Compound, Space group, Method, Result, observed
CrPt₅As, "P4/mmm, tetragonal", DFT-PBE, ρ_calc 16.27 g/cc; energy relative to competing phases 33 meV/atom; cohesive energy per atom 5.20 eV per atom; D(EF) 0.94 per eV per atom, -
chalcopyrite-type LiPN₂, -, r²SCAN+rVV10, bulk modulus K 148 GPa, -
Th₃Se₄, "I-43d, cubic", DFT-r2SCAN, V/N 24.9 Å3/atom, -
ScZnGa₂, "P4/mmm, tetragonal", DFT-r2SCAN, ρ_calc 6.29 g/cc; energy relative to competing phases 0 meV/atom; cohesive energy per atom 3.30 eV per atom; D(EF) 0.27 per eV per atom, -
chalcopyrite CuBS₂, -, the RPA on formation and cohesion (on PBEsol's orbitals), RPA-calculated E_form -0.48 eV per atom; cohesive energy in the random-phase approximation 4.01 eV per atom, -
SnAs₂S, "R3m, rhombohedral", r²SCAN+rVV10, ΔHf -0.20 eV per atom, -
Na₂MoO₄, "Fd-3m, cubic", DFT-r2SCAN, theoretical smallest direct gap 4.87 eV, "optical gap 4.57 eV (absorption edge from [F(R)hv]^2 plot, UV-Vis diffuse reflectance)"
U₅Ru₆Ge₆, "Im-3m, cubic", DFT-PBE, V/N 18.2 Å3/atom, -
Li2BeH4, R-3, G0W0 with the Bethe-Salpeter equation (from r²SCAN), theoretical Eg^opt (G0W0+BSE) 6.22 eV; lowest zero-momentum exciton energy EX (G0W0/BSE) 6.30 eV; theoretical electron–hole binding energy counted in the optical gap E_opt 1.47 eV, -
PtPb₂, "Fm-3m, cubic", r²SCAN+rVV10, bulk modulus K 85 GPa, -
CsLuGeO₄, "Pnma, orthorhombic", HSEsol, ΔHf -2.48 eV per atom, -
LaBi₃O₂Se₄, "R3m, rhombohedral", HSE06+D3, ΔHf -1.26 eV per atom, -
AgI, F-43m, r²SCAN+rVV10, ρ_calc 5.63 g/cc; cohesive energy per atom 2.56 eV per atom, density 5.67 g/cm³ (sphalerite); AgI (phase not stated): cohesive energy 108.3 kcal/mol
Pd₂PbSb, "P-6m2, hexagonal", DFT (LDA), V/N 20.2 Å3/atom, -
Fe₄BP, "I422, tetragonal", DFT-r2SCAN, theoretical VBM–CBM gap 0.00 eV, -
Ba₂InBSe₅, "Pmc2₁, orthorhombic", DFT-PBE, ρ_calc 4.80 g/cc; energy relative to competing phases 22 meV/atom; cohesive energy per atom 3.97 eV per atom, -